compound  case  theory  remark  result
a stack of pseudomorphic Al0.25Ga0.75N on GaN(0001)  interface 1, the Ga face, (0001), of GaN against Al0.25Ga0.75N  TASK  the alloy is an ordered stand-in; not checked against measurements  conduction band offset (CBM of Al0.25Ga0.75N less that of GaN) 0.34 eV
stack of pseudomorphic Si0.75Ge0.25 on Si(001)  interface 1  HISS  not checked against measurements  conduction band offset (CBM of Si less that of Si0.75Ge0.25) -0.05 eV
monolayer MoS2 on a polar monolayer of CuInP2Se6  2×2 on 1×1 cells, the polar layer strained to fit, the polar layer's dipole towards MoS2, which lies on its side with the Cu  optB86b-vdW  not checked against measurements  conduction-band offset (CBO) of MoS₂ with respect to the polar layer 0.071 eV; ECB of MoS₂ on the vacuum scale (zero in the vacuum beneath the polar layer) -4.575 eV
a stack of pseudomorphic In0.5Al0.5As on In0.5Ga0.5As(001)  interface 2  HISS  the alloy is an ordered stand-in; not checked against measurements  conduction band offset (CBM of In0.5Al0.5As less that of In0.5Ga0.5As) 0.63 eV
a stack of pseudomorphic Si0.5Ge0.5 on Si(001)  interface 2  HISS  not checked against measurements  conduction band offset (CBM of Si less that of Si0.5Ge0.5) -0.13 eV
single-layer PtS₂ on top of polar single-layer α-In₂Se₃  2×2 on √3×√3 cells, rotated by 30°, the polar layer strained to fit, the polar layer's dipole towards PtS2, which lies on its fourfold side  rev-vdW-DF2  not checked against measurements  conduction-band offset (CBO) of PtS₂ with respect to the polar layer -0.121 eV; ECB of PtS₂ on the vacuum scale (zero in the vacuum beneath the polar layer) -5.820 eV
InSe/Ga₂Te₃ heterobilayer with polar α-In₂Se₃-type Ga₂Te₃  1×1 on 1×1 cells, the polar layer strained to fit, the polar layer's dipole towards InSe, which lies on its fourfold side  r2SCAN+rVV10  not checked against measurements; rough, as the gap is nearly or fully closed  conduction-band offset (CBO) of InSe with respect to the polar layer -0.099 eV; ECB of InSe on the vacuum scale (zero in the vacuum beneath the polar layer) -5.035 eV
heterostructure of monolayer HfS₂ on polar monolayer CuInP₂S₆  √3×√3 on 1×1 cells, rotated by 30°, the polar layer strained to fit, the polar layer's dipole towards HfS2, which lies on its side with the Cu  r2SCAN+rVV10  not checked against measurements  conduction-band offset (CBO) of HfS₂ with respect to the polar layer -0.784 eV; ECB of HfS₂ on the vacuum scale (zero in the vacuum beneath the polar layer) -5.681 eV